| Crystal | Space group | Case | Functional | Remark | Surface energy σ [J m-2] | experiment |
|---|---|---|---|---|---|---|
| NbTaB2 (010) | Amm2 | 9.8 Å film | PBEsol | - | 4.36 | - |
| chalcopyrite ZnGeP2 (110) | - | 5.8 Å film | PBEsol | - | 0.91 | - |
| Ga5N2P2As | R3m | (11-20) surface, 5.4 Å film | LDA | - | 0.76 | - |
| Pb2SeTe | P-1 | (001) surface, 21.8 Å film | r²SCAN | - | 0.33 | - |
| Na3Cl2Br | I4/mmm | (110) surface, 8.6 Å film | r²SCAN | - | 0.18 | - |
| InGaPAs | R3m | (11-20) surface, 10.4 Å film | r²SCAN+D3(BJ) | - | 0.85 | - |
| Al4CuAu (100) | I422 | 12.3 Å film | PET-OMAD-S (machine-learned potential) | - | 1.23 | - |
| SnGeO4 (010) | P21/c | 7.4 Å film | PBEsol | - | 1.55 | - |
| Cs2ClBr | R-3m | (10-10) surface, 8.9 Å film | PET-OMAD-S (machine-learned potential) | - | 0.23 | - |
| Pb2SSe (11-20) | R-3m | 6.4 Å film | PBEsol | - | 0.61 | - |
| ZrS (001) | P4/nmm | 16.1 Å film | LDA | - | 0.52 | - |
| NiPdSi2 (010) | Pmn21 | 16.0 Å film | LDA | - | 2.07 | - |
| RhLaGe3 (100) | I4mm | 8.9 Å film | r²SCAN | doubtful: it includes the strain energy of another functional's geometry | 1.06 | - |
| karrooite (Ti2MgO5) | Cmcm | (001) surface, 5.1 Å film | PBE | - | 1.13 | - |
| anatase TiO2 (110) | I41/amd | 6.7 Å film | rigid-ion Morse (force field) | - | 2.16 | TiO2 (anatase, I41/amd): mean surface energy = 0.74 J/m² (anhydrous surface) |
| Co3Fe2Ni | Pmm2 | (110) surface, 4.0 Å film | PBEsol | - | 2.45 | - |
| AlCdCuMn (110) | P4mm | 8.0 Å film | PBEsol | - | 1.46 | - |
| Au (100) | I4/mmm | 5.1 Å film | PBE | doubtful: it includes the strain energy of another functional's geometry | 0.94 | Au (Fm-3m): mean surface energy = 1.37 J/m² (in ultra high vacuum or helium) |
| gamma-TiCu | P4/nmm | (110) surface, 6.6 Å film | EAM (force field) | - | 1.51 | - |
| orthorhombic ZnGeN2 | Pna21 | (100) surface, 5.4 Å film | PET-MAD-S 1.6+D3(BJ) (machine-learned potential) | - | 1.87 | - |
| VNbC2 | P4/mmm | (110) surface, 8.7 Å film | PBE | - | 1.22 | - |
| CdSb (010) | Pbca | 8.2 Å film | PET-OMAD-S+D3(BJ) (machine-learned potential) | - | 0.71 | - |
| NiCoMn2P2 (100) | Pmn21 | 5.1 Å film | MACE-MPA-0 (machine-learned potential) | - | 1.85 | - |
| CsKBr2 | R-3m | (11-20) surface, 9.9 Å film | SCAN | doubtful: it includes the strain energy of another functional's geometry | 0.21 | - |